Simulation summary

r²SCAN+rVV10 gives initially bare Ru(10-10), after adsorbing 17.4 F per nm² (0.92 nm² cell) (remark: a rebuilt layer, which a real surface needn't reach; from a provisional projection; its electronic state is in doubt; r2SCAN+rVV10's magnetism here may be an artefact) a mean ICOHP of the intact back bonds to Ru before the modification (surface Ru bonded to 1 F of the added atoms) of -1.57 eV and a mean ICOHP of the intact back bonds to Ru after the modification (surface Ru bonded to 1 F of the added atoms) of -1.54 eV.